| Crystal | Case | Method | Remark | Result |
|---|---|---|---|---|
| (3OH + H2O)/GaN(0001) with one adsorbate on each top-layer Ga | C atom (in C2H5Zn; bonded to 3 H and C) of the adsorbed product of the step O-H* + ZnEt2 → O-ZnEt* + C2H6, coverage 0.95 per nm² | r2SCAN+rVV10 | the slab has an unscreened polarization field; the surface is metastable, as it has a lower form; the product may have lower forms | minimum C–H bond length 1.09 Å; longest C–H bond length 1.10 Å; C–C bond length 1.53 Å; vertical offset Δz from the highest non-H atom of the pre-adsorption surface 3.4 Å |
| bare Ru(0001) | C atom (bonded to 3 H and N; one of 4 alike) of intact adsorbed Zr(NEtMe)4, coverage 0.63 per nm² | r2SCAN+rVV10 | - | minimum C–H bond length 1.09 Å; longest C–H bond length 1.12 Å; C–N bond length 1.46 Å; vertical offset Δz from the highest non-H atom of the pre-adsorption surface 2.7 Å |
| β-Si3N4(0001) (6.0 NH2/nm², 6.0 NH/nm²) | C atom (in C4H12N2Sb; bonded to 3 H and N; one of 4 alike) of the adsorbed product of the step N-H* + Sb(NMe2)3 → N-Sb(NMe2)2* + HNMe2, coverage 0.67 per nm² | r2SCAN+rVV10 | the product may have lower forms | minimum C–H bond length 1.09 Å; longest C–H bond length 1.10 Å; C–N bond length 1.44 Å; vertical offset Δz from the highest non-H atom of the pre-adsorption surface 2.6 Å |
| bare InAs(110) | C atom (in C2H5; bonded to 3 H and C) of the adsorbed product of the step ZnEt2 → ZnEt* + Et*, coverage 0.64 per nm² | r2SCAN+rVV10 | the product may have lower forms | minimum C–H bond length 1.09 Å; longest C–H bond length 1.10 Å; C–C bond length 1.52 Å; vertical offset Δz from the highest non-H atom of the pre-adsorption surface 2.2 Å |
| Ta(110) (clean surface) | C atom (in C6H18N3Ti; bonded to 3 H and N; C-N 1.47 Å; one of 5 alike) of the adsorbed product of the step Ti(NMe2)4 → Ti(NMe2)3* + NMe2*, coverage 0.81 per nm² | r2SCAN+rVV10 | the product may have lower forms | minimum C–H bond length 1.09 Å; longest C–H bond length 1.10 Å; vertical offset Δz from the highest non-H atom of the pre-adsorption surface 3.2 Å |
| hydroxylated monoclinic ZrO2(-111), with 4.5 bridging OH per nm² | C atom (bonded to 3 H and Hf) of intact adsorbed Hf(MeCp)2Me(OMe), coverage 0.75 per nm² | r2SCAN+rVV10 | - | minimum C–H bond length 1.09 Å; longest C–H bond length 1.10 Å; C–Hf bond length 2.30 Å; vertical offset Δz from the highest non-H atom of the pre-adsorption surface 1.5 Å |
| Co(0001) (clean surface) | C atom (bonded to 2 H and 2 C; one of 2 alike) of intact adsorbed (benzene)(1,3-cyclohexadiene)ruthenium, coverage 1.19 per nm² | r2SCAN+rVV10 | partly dissociated, with a bond stretched by over 18% | minimum C–H bond length 1.09 Å; longest C–H bond length 1.10 Å; C-C bond length (min) 1.54 Å; largest bonded C–C distance 1.55 Å; vertical offset Δz from the highest non-H atom of the pre-adsorption surface 4.1 Å |